CsRb2FeCl5 (I4/mcm); r2SCAN+U+rVV10; occupation n_3p per Cl atom: 5.7; barycentre of the filled part of the Cl 3p band referenced to the valence band edge Ev: -2.21 eV
NiPt2Sn4 (C2/m); DFT (r2SCAN); occupation n_5p per Sn atom: 2.5; centroid of the occupied Sn 5p PDOS (EF = 0): -3.36 eV
Ba2Ag5Al4Ge (Amm2); DFT (r2SCAN); occupation n_4s per Ge atom: 1.5; centroid of the occupied Ge 4s PDOS (EF = 0): -8.43 eV; occupation n_4p per Ge atom: 3.3; centroid of the occupied Ge 4p PDOS (EF = 0): -3.02 eV
HfZrCTe (P-3m1); DFT (r2SCAN); occupation n_5d per Hf atom: 3.0; occupation n_4d per Zr atom: 3.0; occupation n_2p per C atom: 3.3; centroid of the occupied C 2p PDOS (EF = 0): -3.63 eV; occupation n_5s per Te atom: 1.6; centroid of the occupied Te 5s PDOS (EF = 0): -12.66 eV
CoPt4 (I4/m); DFT (r2SCAN); occupation n_3d per Co atom: 7.6; centroid of the occupied Co 3d PDOS (EF = 0): -2.68 eV; occupation n_5d per Pt atom: 9.0; centroid of the occupied Pt 5d PDOS (EF = 0): -3.55 eV
Sr2UMoO6 (P2_1/c); r2SCAN+U; occupation n_2p per O atom: 4.9; barycentre of the filled part of the O 2p band referenced to the valence band edge Ev: -3.58 eV
CaNiAgGe (P4/nmm); DFT (r2SCAN); occupation n_4p per Ge atom: 3.5; centroid of the occupied Ge 4p PDOS (EF = 0): -3.03 eV
Cs6H5I (C2/m); r2SCAN+rVV10; occupation n_5p per Cs atom: 6.0; barycentre of the filled part of the Cs 5p band referenced to the valence band edge Ev: -8.29 eV; occupation n_1s per H atom: 1.6; barycentre of the filled part of the H 1s band referenced to the valence band edge Ev: -0.35 eV; occupation n_5p per I atom: 5.7; barycentre of the filled part of the I 5p band referenced to the valence band edge Ev: -2.02 eV
pentacopper silicide (P-62m); DFT (r2SCAN); occupation n_3d per Cu atom: 9.8; centroid of the occupied Cu 3d PDOS (EF = 0): -3.48 eV; occupation n_3p per Si atom: 3.5; centroid of the occupied Si 3p PDOS (EF = 0): -4.65 eV
Cu15Ge4 (I-43d); DFT (r2SCAN); occupation n_3d per Cu atom: 9.8; centroid of the occupied Cu 3d PDOS (EF = 0): -3.35 eV; occupation n_4s per Ge atom: 1.5; centroid of the occupied Ge 4s PDOS (EF = 0): -9.62 eV; occupation n_4p per Ge atom: 3.6; centroid of the occupied Ge 4p PDOS (EF = 0): -4.38 eV
SrRuF5 (C2/c); DFT (r2SCAN); occupation n_4d per Ru atom: 6.0; barycentre of the filled part of the Ru 4d band referenced to the valence band edge Ev: -2.48 eV; occupation n_2p per F atom: 5.6; barycentre of the filled part of the F 2p band referenced to the valence band edge Ev: -5.50 eV
RhVTe4 (Cm); r2SCAN+rVV10; occupation n_5p per Te atom: 4.2; centroid of the occupied Te 5p PDOS (EF = 0): -3.04 eV